DFT results

| Formula | Symmetry | System | Functional | ε_s |
|---|---|---|---|---|
| GaAl5N6 | R3 | on the lattice of InAl5N6 | DFT-PBEsol | 9.5 |